Computed values

chromium tantalum selenide (CrTa₂Se₄) (C2/m) was studied in PET-OMat-S (machine-learned potential), where its minimum optical phonon frequency ω_min at the Γ point (imaginary modes negative) equals 83.26 cm⁻¹.

niobium cobalt antimonide (NbCo₂Sb) (Fm-3m) was studied in DFT (LDA), where its enthalpy of formation equals -0.1 eV/atom.

Within SevenNet-l3i5+D3(BJ) (machine-learned potential), C₁₄H₂₀AuF₁₂N₂O₂ (P2/c) is found to have a minimum optical phonon frequency ω_min at the Γ point (imaginary modes negative) of 19.53 cm⁻¹.

intermetallic MnPt₂Pd₈ (C2/m) (collinear AFM, moments changing sign from one (010) plane to the next) was studied in DFT-r2SCAN, where its volume per atom equals 15 A^3/atom.

Within DFT-PBEsol, intermetallic LaFe₄Al₈ (I4/mmm) ((001) biaxial strain, ε = -1.5%) is found to have a DOS near EF (about ±0.4 eV) of 0.631 states/eV per atom, a spin polarization near the Fermi level of -29.97 %, a highest spin magnetic moment among all atomic sites of 1.420 μB, a magnetocrystalline anisotropy energy E_MCA (positive favors an easy axis) of -0.091 meV per atom, an E_MCA/V (easy axis positive) of -1.011 MJ/m³ and a μ_orb of the most magnetic element of 0.048 μB.

intermetallic Sc₂OsPd (P4/mmm) (using the Sc₂OsNi cell parameters) was studied in DFT-r2SCAN, where its DOS near EF (about ±0.2 eV) equals 0.258 states/eV per atom, its G_VRH equals 78.87 GPa, its Hill-averaged Young's modulus equals 207.5 GPa, its C11 equals 305.2 GPa, its C12 equals 132.7 GPa and its C13 equals 130.4 GPa.

Within MACE-MPA-0 (machine-learned potential), strontium platinum germanide (Sr₂PtGe) (R3m) is found to have a minimum optical phonon frequency ω_min at the Γ point (imaginary modes negative) of 66.37 cm⁻¹.

CS2 (Pbcn) was studied in r2SCAN+D3(BJ), where its directional harmonic mean hole mass ⟨1/mh*⟩⁻¹ equals 1.210 m₀.